Calculated properties

Crystal; Symmetry; expt.; Method; Remark; Result
Mo2Re2H3; Pbam, orthorhombic; -; DFT (PBEsol); -; ΔHf -0.1 eV/atom
Ag2CuAsS4; I-42m, tetragonal; -; r2SCAN+rVV10; -; K0 69 GPa
Co2B6O9F3(NO3); P1, triclinic; -; r2SCAN+U+rVV10; -; "shear modulus G 39 GPa; tensile modulus 96 GPa"
Au2WSiTe5; P-1, triclinic; -; r2SCAN+rVV10; -; "theoretical density 8.38 g/cm3; DOS at the Fermi level 0.21 per eV per atom"
TiCrSn4(100) surface; F222, orthorhombic; -; r2SCAN meta-GGA; -; surface energy γ 0.9 J/m^2
NaRhF4; Pnna, orthorhombic; -; r2SCAN meta-GGA; -; magnetic moment per atom 0.0 μB per atom
LaHf4Mo2; Pm; -; r2SCAN meta-GGA; -; magnetic moment per atom 0.0 μB per atom
BaZn4O5; Pca21, orthorhombic; -; r2SCAN meta-GGA; -; magnetic moment per atom 0.0 μB per atom
TiNb3C4; Cmmm; -; r2SCAN meta-GGA; -; magnetic moment per atom 0.0 μB per atom
Mn2MoIn; Fm-3m, cubic; -; DFT (PBEsol); -; ΔHf 0.3 eV/atom
V2SiSe5; Cm, monoclinic; -; r2SCAN+rVV10; -; ΔHf -0.8 eV/atom
V7Si4Se18; C2/m, monoclinic; -; r2SCAN+rVV10; the magnetic order is undecided; "largest local moment 2.20 Bohr magnetons; volume magnetization μ0M 0.16 T; E(lowest non-FM order) − E(FM) -1 meV per magnetic atom"
RbZnSb; P-6m2, hexagonal; -; r2SCAN+rVV10; -; "shear modulus G 20 GPa; tensile modulus 49 GPa"
BaMgGeTe4; I-4, tetragonal; -; r2SCAN+rVV10; -; calculated smallest direct gap 0.46 eV
CrNCl; Pmmn, orthorhombic; -; r2SCAN+rVV10; -; ΔHf -0.9 eV/atom
YScFe2CoIr; Cm, monoclinic; -; r2SCAN with spin-orbit coupling in second variation; -; μ_orb of the most magnetic atom (r2SCAN) 0.070 Bohr magnetons
Ti4NbMoAl2; Amm2, orthorhombic; -; r2SCAN meta-GGA; -; "shear modulus G 56.3 GPa; tensile modulus 149 GPa"
MnFePd2; P4/mmm, tetragonal; -; r2SCAN meta-GGA; -; K0 151 GPa
Ta24Os5Au3; Im-3, cubic; -; r2SCAN meta-GGA; -; K0 246 GPa
MnCo4Al3; Im-3m; -; r2SCAN meta-GGA; -; "theoretical density 6.82 g/cm3; decomposition energy (negative if stable) 26 meV per atom; cohesive energy 4.54 eV/atom; DOS at the Fermi level 0.44 per eV per atom"
LuMgTiH7; C2/m, monoclinic; -; r2SCAN+rVV10; -; ΔHf -0.5 eV/atom
Au2TiSi; Pmmn, orthorhombic; -; r2SCAN meta-GGA; -; average volume per atom 16 Å³ per atom
half-Heusler MgCuSb; F-43m; -; DFT (PBEsol); -; ΔHf -0.3 eV/atom
Mn2Si3O8; P-1, triclinic; -; r2SCAN meta-GGA; -; "shear modulus G 33 GPa; tensile modulus 80 GPa"
Ge2Bi5; P2/m, monoclinic; -; r2SCAN+rVV10; -; average volume per atom 32 Å³ per atom
VCrPt4; Pmmn; -; DFT (PBEsol); -; "theoretical density 17.36 g/cm3; decomposition energy (negative if stable) 25 meV per atom; DOS at the Fermi level 0.60 per eV per atom"
In2TeS5; I-4; -; r2SCAN+rVV10; -; magnetic moment per atom 0.0 μB per atom
ScHgIn; P63/mmc, hexagonal; -; r2SCAN meta-GGA; the magnetic order is undecided; "largest local moment 0.30 Bohr magnetons; volume magnetization μ0M 0.00 T; absolute spin polarisation at the Fermi level 0.00 %; E(lowest non-FM order) − E(FM) -1.5 meV per magnetic atom"
L12 MnPt3; -; -; r2SCAN meta-GGA; -; "theoretical density 17.80 g/cm3; decomposition energy (negative if stable) -41 meV per atom; cohesive energy 5.58 eV/atom; DOS at the Fermi level 0.72 per eV per atom"
alpha-BeSO4; -; density 2.44 g/cm³ (α, tetragonal); r2SCAN meta-GGA; -; "theoretical density 2.50 g/cm3; decomposition energy (negative if stable) -185 meV per atom; cohesive energy 5.00 eV/atom"
CoTiN; P4/nmm; -; r2SCAN meta-GGA; -; average volume per atom 10 Å³ per atom
Ag4MnO3S; Pm; -; r2SCAN+rVV10; -; calculated band-gap energy 0.9 eV